Calculated properties

zinc-blende InAs (F-43m), P on In's site, with the pure elements as reservoirs by r2SCAN+rVV10 with HSE06 band edges (remark: not checked against measurements) => midgap formation energy 1.94 eV, q minimizing the formation energy E_f(q) at EF = Eg/2 above the VBM 2 e
Zr5Sb3P (P6_3/mcm), structure optimized with r2SCAN by DFT (PBEsol) => average carrier speed at the Fermi level 3.26 ×10⁵ m/s
ZnInGaO4 (R3m), Nb on Zn's site, ordered model, charge +3, no free-carrier scattering, 1e20 defects/cm³, averaged over directions by PBEsol (partly with r2SCAN force constants) + T-matrix and Boltzmann transport (remark: the same calculation in r2SCAN missed its lab check on dopants that give free carriers; the defect's scattering is probably a little low; the real, disordered material conducts heat much less well) => kL (T = 300 K, boundary scattering length 20 nm) 4.44 W/(m K), kL (T = 300 K, boundary scattering length 100 nm) 7.08 W/(m K), kL (T = 300 K, boundary scattering length 1000 nm) 11.5 W/(m K)
bare (001) surface of monoclinic HfO2, etch step CH3F(g) → CH3 (on 1 O) + F (on 2 Hf) (CH3F breaking its C-F bond), lateral cell area of 1.06 nm² by r2SCAN+rVV10 (remark: the surface is metastable, as it has a lower form) => zero-point energy contribution to the activation energy from the adsorbed state -0.08 eV, change in zero-point energy from the separated reactants to the transition state -0.02 eV, ZPE correction to the adsorption energy before reaction 0.06 eV, ZPE correction to the reaction energy (separated reactants → product) 0.06 eV
[Ce(H2O)8]³⁺(aq) + H2PO4⁻(aq) ⇌ [Ce(H2PO4)(H2O)7]²⁺(aq) + H2O, ligand, in any protonation state: phosphate by r2SCAN-D4/SMD//B3LYP-D4 with no outer waters (remark: the same calculation in ωB97M-V/SMD missed its lab check; the method's mean absolute error on like measurements is 8.8 log units; Ce's f orbital was held fixed, which can move it by several kJ/mol) => log₁₀ K_bind (25 °C) 5.0
thermal atomic layer deposition of MoSi2 from MoCl4 followed by SiH3N(CH3)2 on the Si-terminated (112) surface of tetragonal MoSi2, doses: 10 Pa for 2 s then 100 Pa for 10 s, with 5 s purges by a mean-field microkinetic model on r2SCAN+rVV10//rev-vdW-DF2 (worse than guessing on published processes) (remark: this model missed its lab check; some by-products' volatility is assumed; saturation is unsure, as dense layers rebuild the surface; self-limited growth; the amount may depend on the film's assumed reach) => net Mo atom uptake per ALD cycle at 400 °C 12 atoms/nm², net Si atom uptake per ALD cycle at 400 °C 24 atoms/nm²
one Ar atom on substrate-free graphene with a hexagonal six-vacancy cluster and O_C substitutions at its 6 rim sites by transition-state theory on r2SCAN+rVV10 (remark: not checked against measurements; rough, by a factor of ten or more; no tunnelling) => base-10 logarithm of the membrane-crossing rate per opening in s⁻¹ from the gas phase at 1 bar and 25 °C 0.4, decadic logarithm of the pre-exponential factor for sheet penetration (s⁻¹ per opening, free-gas reference at 1 bar, 25 °C) 5.9, base-10 logarithm of the membrane-crossing rate per opening in s⁻¹ from the gas phase at 1 bar and 400 °C 3.7, decadic logarithm of the pre-exponential factor for sheet penetration (s⁻¹ per opening, free-gas reference at 1 bar, 400 °C) 6.1
one Ag adatom on H/Si(100)-(2×1) with H–Si–Si–H dimers by rev-vdW-DF2 (remark: the same calculation in r2SCAN+rVV10 missed its lab check on metal adatoms; it lies within the top layers, so is no ordinary adatom) => E_ads (vs. isolated atom, negative = bound) -1.000 eV
β-Si3N4(0001) surface with OH and NH densities of 6.0 and 6.0 nm⁻², respectively, reaction Mo(C6H6)2 → Mo(C6H6)* + C6H6, A = 1.50 nm², P = 10 Pa by transition-state theory on optB88-vdW//r2SCAN+rVV10 (remark: r2SCAN+rVV10 missed its lab check on sticking probabilities; a lower path may exist; a structure isn't fully relaxed; an upper limit; from a constrained structure, not a true saddle; the final products' energy is unknown; the product isn't quite the equation's; the slab has a lower form; with estimated vibrations) => log10(r_net / s⁻¹) per site at 150 °C, competing reactions neglected -24.5, log10(r_net / s⁻¹) per site at 250 °C, competing reactions neglected -19.9, log10(r_net / s⁻¹) per site at 350 °C, competing reactions neglected -16.7, log10(r_net / s⁻¹) per site at 450 °C, competing reactions neglected -14.4
gaseous MnO(OH)2, name: dihydroxooxomanganese by r2SCAN-D4//ωB97X-D3(BJ) (remark: not checked against measurements; the double hybrid and the other functionals disagree) => EA_vert 0.99 eV
CH2CCH2 adsorbed on Mo(321) by RPBE//rev-vdW-DF2 (remark: the same calculation in rev-vdW-DF2 missed its lab check on binding energies) => Gibbs adsorption energy within the harmonic approximation at 200 °C and 10 Pa -0.61 eV, Gibbs adsorption energy within the harmonic approximation at 300 °C and 10 Pa -0.33 eV, Gibbs adsorption energy within the harmonic approximation at 400 °C and 10 Pa -0.06 eV
H-covered (000-1) surface of GaN, reaction In(CH3)3(g) + H* → In(CH3)2* + CH4(g) (exchange with a surface group; the molecule's C atom bonds to the surface group's H atom, and the rest of the molecule stays on the surface) at a surface N atom, H on 3 of every 4 surface atoms, 1.05 nm² slab cell by transition-state theory on rev-vdW-DF2//r2SCAN+rVV10 (remark: not checked against measurements) => log10 of the reaction rate per free site in s⁻¹ from the gas at 1 Torr and 700 °C 1.8, log10 of the reaction rate per free site in s⁻¹ from the gas at 1 Torr and 900 °C 1.6, log10 of the reaction rate per free site in s⁻¹ from the gas at 1 Torr and 1100 °C 1.5, log10 of the rate constant in s⁻¹ from the adsorbed state at 700 °C 8.1, log10 of the rate constant in s⁻¹ from the adsorbed state at 900 °C 9.1, log10 of the rate constant in s⁻¹ from the adsorbed state at 1100 °C 9.8
elementary step SiH2Cl2* + * → SiH2Cl* + Cl* on C54-TiSi2(111) with Si termination by harmonic transition-state theory on rev-vdW-DF2 (remark: this method missed its lab check on barriers; only an estimate, as no saddle converged) => log10(k1/s⁻¹), forward step, T = 200 °C 11.1, log10(k1/s⁻¹), forward step, T = 300 °C 11.4, log10(k1/s⁻¹), forward step, T = 400 °C 11.5, log10 of the reverse reaction rate per site in s⁻¹ at unit coverages and 300 °C 8.6, log10 of the reactive uptake coefficient per gas-surface collision at T = 300 °C -1.0
bare, unpassivated (110) InP by HSE06 ΔSCF on r2SCAN+rVV10 geometries => P 2p3/2 binding energy (interior line, about 4 Å deep, referenced to the vacuum level, calibrated to one measured line) 133.34 eV
a-Si4O5N2, reaction Si-O + NH3 → Si-NH2 + H-O of one molecule with one Si-O bond, one representative site, d(Si–O) = 1.61 Å, ∠Si–O–Si = 149°, attacked Si bound to 3 O + 1 N, leaving O to 2 Si by r2SCAN+rVV10 (remark: a learned potential made the glass) => ΔE_ZPE (free gas + empty glass → pre-reactive complex) 0.14 eV, ΔZPE‡ relative to the separated gas molecule and glass host 0.05 eV
indium nitride (P6_3mc), substitutional Mg solute on the In site at the (0001) growth fault (I1), q = -1 by PBEsol on r2SCAN geometries (remark: not checked against measurements) => dopant segregation energy at the site closest to the fault plane, taken from the side of the polar fault with the lower dopant energy, negative values meaning segregation is favored 0.090 eV, minimum segregation energy over sites near the planar fault, for the side of the polar fault on which the defect has the lower energy, negative if bound to the fault 0.004 eV